Computed values

InCuTeS (#9), (010) face, outermost layer Cu, subsurface S, from the bulk band edges
functional: HSE
electron affinity: 4.5 eV

LaLu0.125Sc0.875O3 (Pnma), random alloy
functional: HSE
calculated band gap with spin-orbit coupling: 5.60 eV
calculated gap bowing: 0.50 eV
bowing with spin-orbit coupling: 2.53 eV

4H-SiC, V_Si-N_C
functional: r²SCAN
remark: N_C–v_Si can rearrange into a lower defect
transition level above valence band (+1/0): -0.17 eV
transition level above valence band (0/-1): 1.05 eV
transition level above valence band (-1/-2): 1.95 eV
transition level above valence band (-2/-3): 2.35 eV

AlMgBO4 (#62), (121) face, outermost layer a half-occupied layer of O, subsurface 3 O, from the bulk band edges
functional: r²SCAN
electron affinity: 1.1 eV

mercury cadmium telluride HgCd7Te8 (#216), (100) face, outermost layer a half-occupied layer of Cd, subsurface 4 Te
functional: r²SCAN+rVV10
outer atoms move out from slab middle (Cd): -1.50 Å

manganese vanadium fluoride MnVF5 (#15), (11-2) face, outermost layer 2 F, subsurface F
functional: r²SCAN+U
surface energy: 0.5 J/m2

aluminum nitride AlN, Zr_Al-O_N
functional: r²SCAN
binding energy (positive if they attract) (O_N(+1) + Zr_Al(+1) → O_N–Zr_Al(+2)): -0.54 eV
binding energy (positive if they attract) (O_N(+1) + Zr_Al(0) → O_N–Zr_Al(+1)): 0.44 eV
binding energy (positive if they attract) (O_N(+1) + Zr_Al(-1) → O_N–Zr_Al(0)): 1.32 eV
binding energy (positive if they attract) (O_N(-1) + Zr_Al(0) → O_N–Zr_Al(-1)): 1.67 eV
binding energy (positive if they attract) (O_N(-1) + Zr_Al(-1) → O_N–Zr_Al(-2)): 1.50 eV

anatase (TiO2), point defect La_Ti
functional: r²SCAN with HSE06 band edges
zero phonon line (electron capture at charge 0): 2.57 eV
relaxation energy (electron capture at charge 0): 1.38 eV
mean phonon energy (electron capture at charge 0): 52 meV
lower bound on the Huang Rhys factor (electron capture at charge 0): 26.5
classical barrier to nonradiative capture (electron capture at charge 0): 0.26 eV
emission peak if radiative (electron capture at charge 0): 1.19 eV

strontium tin oxide Sr6SnO8 (#225), (100) face, outermost layer O, subsurface Sr4O2 and, on the other side, outermost layer Sr2SnO4, subsurface O
functional: r²SCAN
mean surface energy: 0.61 J/m²
filled surface states above valence top: 0.37 eV
mean tensile surface stress averaged over directions: 1.2 N/m

ferroelectric TaLiO3, point defect P_i
functional: DD-RSH-CAM
transition level above valence band (+5/+3): 3.69 eV
transition level below conduction band (+5/+3): 2.99 eV
transition level above valence band (+3/-3): 5.52 eV
transition level below conduction band (+3/-3): 1.16 eV

SnMoO4 (I41md), neutral Sn vacancy, Sn-rich
functional: r²SCAN
formation energy: 2.4 eV

rhombohedral BiBa2SbO6, point defect Sb_Bi
functional: r²SCAN with HSE06 band edges
zero phonon line (electron capture at charge +1): 1.65 eV
relaxation energy (electron capture at charge +1): 0.78 eV
mean phonon energy (electron capture at charge +1): 59 meV
lower bound on the Huang Rhys factor (electron capture at charge +1): 13.2
classical barrier to nonradiative capture (electron capture at charge +1): 0.25 eV
emission peak if radiative (electron capture at charge +1): 0.87 eV

bixbyite In2O3 (#206), F_i-Si_In
functional: r²SCAN
remark: the host may rearrange around Si_In–F_i(+1); Si_In–F_i(0) is lower with its parts further apart; Si_In–F_i can rearrange into a lower defect
transition level above valence band (+1/0): 0.93 eV

HfZrO4 (Pc), Mg on Hf's site next to Ti on Hf's site, an ordered alloy
functional: HSE
metastable transition level above valence band (0/-1): 1.20 eV
metastable transition level below conduction band (0/-1): 4.38 eV
metastable transition level above valence band (-1/-2): 1.06 eV
metastable transition level below conduction band (-1/-2): 4.53 eV

intermetallic Co2FeAl (#225), (111) face, outermost layer a half-occupied layer of Co, subsurface Fe
functional: r²SCAN
work function: 4.1 eV

Mg2TeSe (I-42d), interstitial H
functional: DD-RSH-CAM
transition level above valence band (+1/-1): 2.03 eV
transition level below conduction band (+1/-1): 1.99 eV